Simulation summary

Crystal, System, Theory, Remark, Result
polar dissociation of an isolated GaF2(NH2) molecule to GaF2⁻ and NH2⁺ by electron impact, -, CCSD(T)//ωB97X-D3(BJ), not checked against measurements, thermochemical threshold at 0 K 12.04 eV
gaseous IrCp(CO)(CNMe), name: carbonyl(cyclopentadienyl)(methyl isocyanide)iridium, ωB97M-V//ωB97X-D3(BJ), not checked against measurements, first vertical ionization energy 6.74 eV; adiabatic ionization potential 6.45 eV